Simulation summary

At the DFT-r2SCAN level, NbWSi4 (C2/m) shows an average net Bader charge per Nb atom of 0.89 e, an average net Bader charge per W atom of 0.13 e and an average net Bader charge per Si atom of -0.26 e.
According to r²SCAN+rVV10, triclinic C₁₈H₁₄F₄I₂N₂S₂ (No. 2) has an elastic stiffness C11 of 16.2 GPa, an elastic stiffness C12 of 2.2 GPa, an elastic stiffness C13 of 5.3 GPa, an elastic stiffness C22 of 18.8 GPa, an elastic stiffness C23 of 8.6 GPa and an elastic stiffness C33 of 22.1 GPa.
At the r²SCAN+rVV10 level, RhPtBi6 (C2/m) shows a density of states at the Fermi level with spin-orbit coupling of 0.57 per eV per atom.
At the r²SCAN shifted to the HSE06 gap level, monoclinic Ac₂WN₄ (No. 12) shows a principal refractive index at 589 nm (axis nearly normal to the ab plane) of 2.61, a refractive index along the b axis at 589 nm of 2.65 and a refractive index n at 9° from [100] (λ = 589 nm) of 2.71.
At the DFT-r2SCAN level, rhombohedral Zr₃Co₈Zn (No. 160) shows a ⟨V_Bader⟩(Zr) of 13.4 Å³, a ⟨V_Bader⟩(Co) of 13.4 Å³ and a ⟨V_Bader⟩(Zn) of 13.7 Å³.
At the DFT-r2SCAN level, ZrNb3B4 (Pmm2) shows a PDOS(E_F) of zirconium 4d orbitals per eV per atom of Zr of 0.33, a PDOS(E_F) of niobium 4d orbitals per eV per atom of Nb of 0.45 and a PDOS(E_F) of boron 2p orbitals per eV per atom of B of 0.048.
At the DFT-r2SCAN level, CeDyS3 (Pnma) shows an average net Bader charge per Ce atom of 1.88 e, an average net Bader charge per Dy atom of 1.96 e and an average net Bader charge per S atom of -1.28 e.
At the DFT-r2SCAN level, InGa2Sn2 (P4/mbm) shows a ΔH_f of 0.17 eV per atom.
According to r²SCAN+rVV10, triclinic C₇H₁₃EuN₂O₁₂ (No. 2) has a B/G ratio of 2.97, a compressional wave velocity of 4.38 km/s, a v_t of 2.11 km/s, an average sound velocity of 2.38 km/s, a Debye characteristic temperature of 340 K and a κ_L,min of 1.1 W/mK.
According to DFT-r2SCAN, tetragonal Ru₂GaP (No. 123) has a bare conduction-electron plasma energy E_p of 6.21 eV, a lowest of the three principal unscreened plasma energies of 5.19 eV, a lowest plasmon excitation energy of 22.13 eV, an α_s (opaque sample) of 45 %, a T_lum (film thickness 10 nm) of 21 % and a bandwidth of hyperbolic dispersion of 0.00 eV.
According to DFT-r2SCAN, hexagonal HfPtGa (No. 189) has a shear modulus of elasticity of 83.7 GPa, an elastic modulus (E) of 217 GPa, a Poisson's coefficient ν of 0.30, a mass per unit volume of 14.2 g/cm^3, a bulk modulus under hydrostatic loading of 178 GPa and a universal anisotropy index (5G_V/G_R + K_V/K_R − 6) of 0.21.
At the r²SCAN+U level, tetragonal Ba₂CrO₃F (No. 129) shows a shear modulus of elasticity of 45.4 GPa, an elastic modulus (E) of 117 GPa, a Poisson's coefficient ν of 0.29, a mass per unit volume of 6.01 g/cm^3, a bulk modulus under hydrostatic loading of 91.8 GPa and a universal anisotropy index (5G_V/G_R + K_V/K_R − 6) of 0.90.
According to DFT-r2SCAN, tetragonal CaRhIn₆ (No. 123) has an ε_2 at 3 eV excluding the intraband (Drude) term of 13 and an ε_2 at 5 eV excluding the intraband (Drude) term of 5.0.
At the DFT-r2SCAN level, tetragonal Sr₂Cu₃GaSn₄ (No. 115) shows a C_abs/V of a small sphere in water (400–700 nm) of 15 μm²/μm³ and a C_abs/V of a small sphere in water (700–1350 nm) of 7.5 μm²/μm³.
At the DFT-r2SCAN level, monoclinic La₃Cu₈Ga₃ (No. 12) shows a bandwidth of hyperbolic dispersion of 0.00 eV and an average interband ε₂ between 800 and 2500 nm of 47.
At the r²SCAN+rVV10 level, C16H20O3S (Cc) shows a conduction-band effective mass of 4.10 m0.
At the DFT-r2SCAN level, trigonal SrMgCr₂O₈ (No. 164) shows a V_zz(Sr) of -11.1 ×10²¹ V/m², an electric field gradient asymmetry η at the strontium nucleus of 0.00, a Sr quadrupolar coupling constant C_Q (absolute value) of 81.8 MHz, a frequency of the uppermost Sr NQR line of 13.6 MHz, a V_zz(Mg) of -0.65 ×10²¹ V/m² and an electric field gradient asymmetry η at the magnesium nucleus of 0.00.
At the r²SCAN+rVV10 shifted to the HSE06 gap level, tetragonal Rb₂SnBrCl₅ (No. 107) shows a RI (long-wavelength limit) of 1.76, a high-frequency dielectric constant ε_∞ of 3.11, a n at 589 nm of 1.80, a long-wavelength birefringence of 0.025, a 589 nm birefringence of 0.031 and an Abbe value of 30.
According to DFT-r2SCAN, tetragonal Ca₄Pd₂N (No. 139) has a position of the reflectivity dip of 500 nm and a dip reflectivity R_dip of 40 %.
At the DFT-r2SCAN level, Cr2MnC2 (Cmcm) shows a distance between the nearest manganese and carbon atoms of 1.93 Å and a distance between the nearest chromium and carbon atoms of 1.97 Å.
At the r²SCAN shifted to the HSE06 gap level, triclinic Li₆Ir₂O₇ (No. 2) shows a calculated absorption threshold measured from the band-gap energy of 0.06 eV, a direct absorption onset at α = 10 μm⁻¹ of 1.51 eV, an α_dir(589 nm) of 11 per μm and an ideal solar conversion efficiency of a 0.5 micron thick PV cell without phonon-assisted absorption of 30.7 %.
According to DFT-HSE06, trigonal ZnS (No. 156) has a calculated direct gap E_g^dir of 3.38 eV and a calculated SOC-corrected band gap of 3.36 eV. In the lab, ZnS (zinc-blende, F-43m) shows a band gap of 3.67 eV (298 K, direct, optical absorption). In the lab, ZnS (zincblende, F-43m) shows a band gap of 3.8 eV (direct).
At the r²SCAN+rVV10 level, RbKSeS (P3m1) shows a convex hull distance ΔE_hull of 19 meV per atom, a cohesive energy per atom of 2.98 eV per atom and a mass per unit volume of 2.89 g/cm^3.
According to DFT-r2SCAN, tetragonal Sc₅Ru₄Pb (No. 123) has a real part of the relative permittivity at 633 nm of 2.3 and an Im(ε) at 633 nm of 16.
At the r²SCAN+rVV10 level, CoPt3O8 (R-3m) shows an average cobalt spin moment with its induced spin polarisation included of 1 μ_B.
According to r²SCAN+rVV10, SrBi2 (P21/m) has an atomic volume of 33.8 Å³ per atom.
At the DFT-r2SCAN level, potassium Kurrol's salt (KPO₃) shows a ΔH_f of -2.45 eV per atom. Experimentally, it has a formation enthalpy of -1246 kJ/mol (monoclinic).
At the DFT-r2SCAN level, monoclinic LaCl₂F (No. 15) shows a m_e* (DOS) of 22 m0, an effective density of states at the conduction band edge at room temperature of 2.6e+21 cm⁻³, a spacing of the two lowest CBs of 0.00 eV, a m_h* of 2.7 m0, a m_h* (DOS) of 6.9 m0 and an effective valence band density of states (300 K) of 4.5e+20 cm⁻³.
At the DFT-r2SCAN level, tetragonal La₂MgGe₂ (No. 127) shows a Mg quadrupolar coupling constant C_Q (absolute value) of 1.27 MHz, a frequency of the uppermost Mg NQR line of 0.381 MHz, a V_zz(Ge) of -10.0 ×10²¹ V/m², an electric field gradient asymmetry η at the germanium nucleus of 0.85, a Ge quadrupolar coupling constant C_Q (absolute value) of 47.5 MHz and a frequency of the uppermost Ge NQR line of 7.43 MHz.
At the r²SCAN+rVV10 level, monoclinic C₁₃H₁₅CuN₃O₅ (No. 7) shows a V_zz(Cu) of -10.6 ×10²¹ V/m², an electric field gradient asymmetry η at the copper nucleus of 0.21, a Cu quadrupolar coupling constant C_Q (absolute value) of 56.7 MHz and a frequency of the uppermost Cu NQR line of 28.5 MHz.
At the DFT-r2SCAN level, monoclinic CuMgPuSe₃ (No. 11) shows a valence band edge splitting ΔE_v between spin channels of 0.21 eV and a width of the fully spin-polarized energy window above the CBM of 1.04 eV.
At the r²SCAN+rVV10 level, triclinic C₁₆H₁₃NO₄ (No. 2) shows a ΔH_f of -0.11 eV per atom.